formula & space group & functional & remark & result \\
\hline
trigonal GaNaS2 & P-3m1 & DFT (r2SCAN) & - & hole mass (harmonic mean over directions) 0.585 m_e \\
monoclinic Na5HBr3F & Cm & hybrid DFT (HSE06) & doubtful & hole mass (harmonic mean over directions) 3.809 m_e \\
monoclinic AsBi3P2 & Cm & r2SCAN+D3(BJ)-ATM & doubtful & hole mass (harmonic mean over directions) 0.351 m_e \\
cubic TaRhBa2O6 & Fm-3m & TASK & doubtful & hole mass (harmonic mean over directions) 2.226 m_e \\
tetragonal PtCs2F4Cl2 & I4/mmm & DFT (PBEsol) & - & hole mass (harmonic mean over directions) 2.450 m_e; shear modulus (Hill average) 6.77 GPa; Young's modulus (Hill average) 17.26 GPa; elastic constant C11 36.15 GPa; elastic constant C12 9.09 GPa \\
monoclinic ordered Si0.75Ge0.25N & Pm & r2SCAN+D3(BJ) & - & hole mass (harmonic mean over directions) 0.429 m_e; highest zone-centre vibration of the computed cell 996.8 cm⁻¹; energy of mixing from SiN and GeN in the Pnnm structure 3.847 meV/atom \\
monoclinic ordered Mg0.5Zn0.5Se0.25Te0.75 & Cm & DFT (r2SCAN) & - & hole mass (harmonic mean over directions) 0.362 m_e \\
tetragonal SnCdK2S4 & I-42m & BLYP & - & hole mass (harmonic mean over directions) 1.186 m_e \\
tetragonal BiCa4SeSI & I-4m2 & WC & doubtful & hole mass (harmonic mean over directions) 0.378 m_e \\
Ba2Sr2SSe3 & Pmmm & DFT (PBEsol) & - & hole mass (harmonic mean over directions) 0.462 m_e; shear modulus (Hill average) 26.29 GPa; Young's modulus (Hill average) 65.79 GPa; highest zone-centre vibration of the computed cell 210.0 cm⁻¹; energy of mixing from Ba4SSe3 and Sr4SSe3 in the Pmmm structure 23.33 meV/atom; Poisson's ratio (Hill average) 0.251 \\
tetragonal Ca2Ba2P2O & I4/mmm & DFT (PBEsol) & - & hole mass (harmonic mean over directions) 0.229 m_e; shear modulus (Hill average) 34.57 GPa; Young's modulus (Hill average) 85.29 GPa; elastic constant C11 116.3 GPa; elastic constant C12 32.25 GPa \\
monoclinic TiZrHfMg3N6 & C2 & optPBE-vdW & - & hole mass (harmonic mean over directions) 0.469 m_e; shear modulus (Hill average) 136.2 GPa; Young's modulus (Hill average) 329.1 GPa; highest zone-centre vibration of the computed cell 656.7 cm⁻¹; Poisson's ratio (Hill average) 0.208; longitudinal speed of sound in a polycrystal 7.873 km/s \\
hexagonal BeLiAs & P63mc & TASK & - & hole mass (harmonic mean over directions) 0.251 m_e \\
orthorhombic ordered KAuSe1.5S0.5 & Amm2 & DFT (r2SCAN) & - & hole mass (harmonic mean over directions) 1.697 m_e \\
tetragonal Pb2TiBaO6 & P4mm & mBEEF & - & hole mass (harmonic mean over directions) 1.709 m_e \\
cubic HfSnF6 & Fm-3m & GLLB-SC & - & hole mass (harmonic mean over directions) 0.898 m_e \\
tetragonal ordered AgCl0.75Br0.25 & I-42m & DFT (PBEsol) & - & hole mass (harmonic mean over directions) 0.657 m_e; shear modulus (Hill average) 2.76 GPa; Young's modulus (Hill average) 8.10 GPa; elastic constant C11 40.11 GPa; elastic constant C12 37.51 GPa \\
BaSr2Zn3O6 & C2 & DFT (PBEsol) & - & hole mass (harmonic mean over directions) 1.891 m_e; shear modulus (Hill average) 32.15 GPa; Young's modulus (Hill average) 86.85 GPa; highest zone-centre vibration of the computed cell 621.3 cm⁻¹; energy of mixing from BaZnO2 and SrZnO2 in the P3121 structure 0.595 meV/atom; Poisson's ratio (Hill average) 0.351 \\
orthorhombic ordered K2Si0.5Ge0.5P2 & I222 & DFT (PBEsol) & - & hole mass (harmonic mean over directions) 0.964 m_e; shear modulus (Hill average) 12.67 GPa; Young's modulus (Hill average) 32.67 GPa; Poisson's ratio (Hill average) 0.289; longitudinal speed of sound in a polycrystal 4.282 km/s \\
monoclinic SnSiSe3 & P21/c & rVV10 & - & hole mass (harmonic mean over directions) 0.728 m_e; shear modulus (Hill average) 13.20 GPa; Young's modulus (Hill average) 33.14 GPa; highest zone-centre vibration of the computed cell 441.4 cm⁻¹; Poisson's ratio (Hill average) 0.255 \\
Al6PAs5 & P-4m2 & DFT (LDA) & - & hole mass (harmonic mean over directions) 0.245 m_e \\
cubic AlRhZrMg & F-43m & DFT (r2SCAN) & - & hole mass (harmonic mean over directions) 0.795 m_e \\
monoclinic InLa2SbTe6 & Cm & DFT (r2SCAN) & - & hole mass (harmonic mean over directions) 0.521 m_e \\
tetragonal ordered Sc0.4In0.2Al0.4N & I4mm & DFT (r2SCAN) & - & hole mass (harmonic mean over directions) 0.559 m_e \\
Mg2Cd5Se2Te5 & R3m & mBEEF & - & hole mass (harmonic mean over directions) 0.319 m_e \\
tetragonal ordered Na1.5Li0.5O & P-4m2 & DFT (r2SCAN) & doubtful & hole mass (harmonic mean over directions) 5.029 m_e \\
Ag2CdI4 & P-42m & DFT (r2SCAN) & - & hole mass (harmonic mean over directions) 0.653 m_e \\
tetragonal ScAgSe2 & I-42d & DFT (r2SCAN) & doubtful & hole mass (harmonic mean over directions) 1.426 m_e \\
trigonal Mg6TeS5 & P31m & DFT (r2SCAN) & doubtful & hole mass (harmonic mean over directions) 0.899 m_e \\
tetragonal Rb2AsI5 & I4mm & DFT (LDA) & - & hole mass (harmonic mean over directions) 0.946 m_e \\
monoclinic ScLa2Cs3S6 & Cm & hybrid DFT (HSE06) & doubtful & hole mass (harmonic mean over directions) 0.856 m_e \\
rhombohedral Al2Ga2BN5 & R3m & r2SCAN+rVV10 & - & hole mass (harmonic mean over directions) 0.649 m_e \\